Simulation summary

1. AlBa4O8Sb (Cmmm): r²SCAN formation enthalpy -2.78 eV per atom
2. DyS2Tl (R-3m), electrons in the conduction band: r2SCAN+SOC thermoelectric power (TEP) at 600 K with doping of 1e+18 per cubic centimetre -705 μV K⁻¹, thermoelectric power (TEP) at 600 K with doping of 1e+19 per cubic centimetre -507 μV K⁻¹, thermoelectric power (TEP) at 600 K with doping of 1e+20 per cubic centimetre -310 μV K⁻¹, thermoelectric power (TEP) at 600 K with doping of 1e+21 per cubic centimetre -131 μV K⁻¹
3. Ag3FO4S (P-43m): r2SCAN+SOC (remark: The undoped crystal's own electrons and holes change the coefficient by 10 μV/K or more up to 10¹⁸ per cm³ at 900 K, and the second set's often at heavier doping and lower temperature too. Those values hang on the gap, and on giving electrons and holes the same relaxation time. r2SCAN usually makes a gap too narrow. HSE06 gives these bands a gap of 2.55 eV) S (undoped, τ ∝ 1/DOS, 900 K) -665 μV K⁻¹
4. AgTaF6 (R-3), holes: HSE06+SOC (remark: The holes are so heavy that they may hop rather than move in bands, which the calculation assumes) thermoelectric power (TEP) at 600 K with doping of 1e+18 per cubic centimetre 878 μV K⁻¹, thermoelectric power (TEP) at 600 K with doping of 1e+19 per cubic centimetre 680 μV K⁻¹, thermoelectric power (TEP) at 600 K with doping of 1e+20 per cubic centimetre 482 μV K⁻¹, thermoelectric power (TEP) at 600 K with doping of 1e+21 per cubic centimetre 282 μV K⁻¹
5. Pt2Se3Tl (P-3m1): r²SCAN percent a-axis strain at 1% volumetric strain 0.04, Δc/c_0 in percent at a ΔV/V_0 of 1% 0.91
6. CaC2-type C2Y: r²SCAN unscreened plasma energy ħω_pl 7.0 eV, Fermi velocity v_F (rms) 1.02 ×10⁶ m/s, sum of the spin-up and spin-down DOS at the Fermi energy 0.25 per eV per atom, electron-phonon coupling parameter λ_ep 0.57, transport EPC parameter 0.68, phonon energy at which the cumulative transport electron-phonon coupling reaches half its total 16 meV
7. Cu2ZnIn2S5 (Cm): r²SCAN optical dielectric constant 8.13, ε_ionic 3.09, refractive index n 2.85, refractive index anisotropy (Δn) 0.057, below-gap reflectance 0.231, electronic polarizability 35.1 Å³ per formula unit
8. grossite (Al4CaO7): r²SCAN electron-phonon contribution to the band gap temperature coefficient at 300 K (fixed lattice) -1.10 meV/K, explicit (electron-phonon) part of the zero-point shift of E_g -722 meV, fixed-lattice el-ph ΔE_g(300 K) including ZPR -907 meV
9. AsO7Sc3 (C2221): r²SCAN (remark: signs depend on the cell's orientation) r63 Pockels coefficient -1.47 pm/V, r52 Pockels coefficient -0.09 pm/V, r41 Pockels coefficient 0.04 pm/V
10. HfTi2Pt4Sb4 (I-42m): HSE06+SOC n_i at 900 K 7.3e+16 per cm³
11. H6O6Sr2Zn (P21/c): r²SCAN ε(0) 25.1
12. Ba7Bi4O (C2/m): HSE06+SOC intrinsic conductivity normalised by the scattering time τ along the axis of highest σ at 600 K 0.00023 ×10¹⁸ per Ω m s, intrinsic conductivity normalised by the scattering time τ along the axis of highest σ at 900 K 0.013 ×10¹⁸ per Ω m s, undoped σ/τ along the second-best conducting axis at 600 K 0.00017 ×10¹⁸ per Ω m s, undoped σ/τ along the second-best conducting axis at 900 K 0.0088 ×10¹⁸ per Ω m s, intrinsic conductivity per relaxation time σ/τ at 600 K along the least conductive axis 0.00014 ×10¹⁸ per Ω m s, intrinsic conductivity per relaxation time σ/τ at 900 K along the least conductive axis 0.0074 ×10¹⁸ per Ω m s
13. BiInMnO6 (P-31c), absolute temperature 600 K: r2SCAN+U lattice thermal conductivity 4.8 W m⁻¹ K⁻¹, lattice thermal conductivity without isotope scattering 4.8 W m⁻¹ K⁻¹, phonon thermal conductivity κ_ph in grains of size 100 nm 3.4 W m⁻¹ K⁻¹, lattice thermal diffusivity 1.5 mm²/s, volumetric specific heat at constant volume 3.23 MJ/(m³ K), specific-heat-weighted anharmonic phonon linewidth in percent of frequency 2.5
14. La4O4SSe2 (Amm2): r²SCAN lanthanum phonon band centre 136 1/cm, oxygen phonon band centre 360 1/cm, selenium phonon band centre 131 1/cm, sulfur phonon band centre 166 1/cm
15. Ca2Ir3Zr (P63/mmc): PBEsol+SOC SC gap 1.8 meV, relative spread of SC gap values 76 %, London magnetic penetration depth 120 nm, coherence length 12 nm, electronic specific heat coefficient γ including electron-phonon enhancement 29 mJ/(K² mol of formula units), sum of the spin-up and spin-down DOS at the Fermi energy 0.89 per eV per atom
16. Cu3PSSe3 (Cm), absolute temperature 300 K: r²SCAN κ_ph ∥ a 2.6 W m⁻¹ K⁻¹, b-axis lattice thermal conductivity 2.9 W m⁻¹ K⁻¹, κ_L,c 3.1 W m⁻¹ K⁻¹